Calculated properties

- adsorbed CH3CH2CH2CH3 on silicon-terminated MoSi2(10-11) (hexagonal polymorph): r²SCAN+rVV10//rev-vdW-DF2 (remark: the same calculation in rev-vdW-DF2 missed its lab check) chemisorption or physisorption energy (negative if bound) -0.39 eV, energy of formation from CH4(g) and H2(g) 1.82 eV
- MoO2Br2 adsorbed on Mo(110) precovered with 3.6 C2H5 per nm², 1.12 nm² cell: optB88-vdW//rev-vdW-DF2 (remark: the same calculation in rev-vdW-DF2 missed its lab check on clean surfaces; the layer rearranges into a higher form than its reference, and a lower one may exist) chemisorption or physisorption energy (negative if bound) -4.70 eV
- adsorption structure of O2 on dehydrated a-SiO2 bearing 1.4 free OH nm⁻² and strained, surface-exposed silicon atoms, coverage 0.69 per nm², intact: r²SCAN+rVV10 (remark: this method missed its lab check; one small patch, and a learned potential made the glass; the surface is metastable, as it has a lower form) E_slab+ads − E_slab − E_ads,free -0.22 eV
- Cl2 adsorbed on hydroxylated rutile SnO2(110), with 4.7 terminal OH and 4.7 bridging OH per nm², coverage 0.78 per nm², intact: HSE06-D3//r²SCAN+rVV10 (remark: not checked against measurements; depends on the slab's thickness) E_slab+ads − E_slab − E_ads,free -0.38 eV
- adsorbed HfF4 on clean Cu2O(111), coverage 0.81 per nm², intact: ωB97M-V//r²SCAN+rVV10 (remark: not checked against measurements; distant slab atoms move, so it may depend on the cell's size; the surface is metastable, as it has a lower form) E_slab+ads − E_slab − E_ads,free -2.65 eV
- hexafluoroacetylacetone (enol) adsorbed on Si(111), with one H on each top Si atom, coverage 0.87 per nm², intact: r²SCAN+rVV10 (remark: not checked against measurements; at best metastable, as a reacted form is lower in r2SCAN+rVV10) E_slab+ads − E_slab − E_ads,free -0.38 eV
- O-precovered Ru(10-15) (8.9 O per nm²) with adsorbed H2, 1.35 nm² cell: optB88-vdW//rev-vdW-DF2 (remark: the same calculation in rev-vdW-DF2 missed its lab check on clean surfaces; the search may have missed a lower arrangement of the layer) chemisorption or physisorption energy (negative if bound) -0.18 eV
- O2 on the bare platinum (111) surface, coverage 0.94 per nm², intact: r²SCAN+rVV10 (remark: this method missed its lab check; the program warned about an electronic state) E_slab+ads − E_slab − E_ads,free -0.77 eV
- CH3NCHC(CH2)OH adsorbed on Ni-terminated δ-Ni2Si(100) (axes b < a < c): optB88-vdW//rev-vdW-DF2 (remark: the same calculation in rev-vdW-DF2 missed its lab check) chemisorption or physisorption energy (negative if bound) -2.03 eV, ΔE_form (ref. CH4(g), H2O(g), NH3(g), H2(g)) 3.71 eV
- Me2S adsorbed on hydroxylated α-Al2O3(0001), with 15.3 bridging OH per nm², coverage 0.73 per nm², intact: r²SCAN+rVV10 in VASP (remark: not checked against measurements) E_slab+ads − E_slab − E_ads,free -0.53 eV
- MoF6 adsorbed on the Si-terminated Mo5Si3(110) surface: rev-vdW-DF2 (remark: this method missed its lab check) chemisorption or physisorption energy (negative if bound) -1.53 eV, formation energy E_f with respect to solid molybdenum and gaseous HF and H2 -2.97 eV
- CH2CHCHCH2 adsorbate on Rh(211): r²SCAN+rVV10//rev-vdW-DF2 (remark: the same calculation in rev-vdW-DF2 missed its lab check; the slab's lower magnetic state isn't used) chemisorption or physisorption energy (negative if bound) -3.29 eV, energy of formation from CH4(g) and H2(g) 2.05 eV
- Co(CO)3(NO) on the Co-precovered (20.5 atoms nm⁻²), Co/Si-terminated CoSi(100) surface, 1.17 nm² cell: optB88-vdW//rev-vdW-DF2 (remark: the same calculation in rev-vdW-DF2 missed its lab check on clean surfaces; an adsorbed state may be short-lived; it may split as it lands) chemisorption or physisorption energy (negative if bound) -3.62 eV
- adsorbed MoCl5 on clean MgO(100), coverage 0.71 per nm², intact: RPBE-D3//r²SCAN+rVV10 (remark: not checked against measurements; a bond of the surface opens) E_slab+ads − E_slab − E_ads,free -2.91 eV
- SiHI3 adsorbed on the Si-terminated Mo3Si(110) surface: rev-vdW-DF2 (remark: this method missed its lab check) chemisorption or physisorption energy (negative if bound) -2.30 eV, formation energy (gas-phase references: HI, SiH4, H2) -4.31 eV
- H2S adsorbed on bare β-Ga2O3(010), coverage 0.73 per nm², intact: RPA+rSE@PBEsol//r²SCAN+rVV10 (remark: the surface is metastable, as it has a lower form; at best metastable, as a reacted form is lower in r2SCAN+rVV10) E_slab+ads − E_slab − E_ads,free -0.92 eV
- HfCl4 on F- and NH-terminated β-Si3N4(0001) (6.0 and 6.0 per nm², respectively), coverage 0.67 per nm², intact: RPBE-D3//r²SCAN+rVV10 (remark: not checked against measurements) E_slab+ads − E_slab − E_ads,free -0.48 eV
- SiH3(NMe2) adsorbed on hydroxylated monoclinic HfO2(-111), with 2.3 terminal OH, 2.3 bridging OH and 2.3 H2O per nm², coverage 0.76 per nm², intact: RPBE-D3//r²SCAN+rVV10 (remark: not checked against measurements) E_slab+ads − E_slab − E_ads,free -0.55 eV
- SiH3(NMe2) adsorbed on Ge(100)-(2×1), with one H on each dimer atom, coverage 0.78 per nm², intact: RPBE-D3//r²SCAN+rVV10 (remark: not checked against measurements) E_slab+ads − E_slab − E_ads,free -0.33 eV
- atomic hydrogen on the bare Ni(100) surface, coverage 1.04 per nm²: RPBE (remark: the same calculation in r2SCAN+rVV10 missed its lab check) E_slab+ads − E_slab − E_ads,free -2.61 eV, E_ad referenced to 0.5 H2 -0.32 eV
- AlH3(N(CH3)3) adsorbate on the Al/Sc-terminated (111) surface of Al3Sc: RPBE//rev-vdW-DF2 (remark: the same calculation in rev-vdW-DF2 missed its lab check; some starts fell apart, so it may be short-lived) chemisorption or physisorption energy (negative if bound) -0.69 eV, formation energy taking Al(s), CH4(g), NH3(g) and H2(g) as the reference states 2.68 eV
- H2O adsorbed on Al/Ni-terminated NiAl(110) precovered with 10.7 O per nm², 0.94 nm² cell: optB88-vdW//rev-vdW-DF2 (remark: the same calculation in rev-vdW-DF2 missed its lab check on clean surfaces; the surface itself rearranges) chemisorption or physisorption energy (negative if bound) -1.23 eV, ΔΔE_ads vs. clean surface (positive = weaker binding) -0.67 eV
- HCHO adsorbed on Al/Rh-terminated RhAl(110): RPBE//rev-vdW-DF2 (remark: the same calculation in rev-vdW-DF2 missed its lab check) chemisorption or physisorption energy (negative if bound) -0.47 eV, formation energy (gas-phase references: CH4, H2O, H2) 1.90 eV
- AlMe3 adsorbed on GaN(0001), with three F for every four top Ga atoms, coverage 0.95 per nm², intact: rev-vdW-DF2//r²SCAN+rVV10 (remark: not checked against measurements; the slab has an unscreened polarization field; counts from the monomer, though the vapour can be largely dimers; at best metastable, as a reacted form is lower in r2SCAN+rVV10; a bond of the surface opens) E_slab+ads − E_slab − E_ads,free -2.96 eV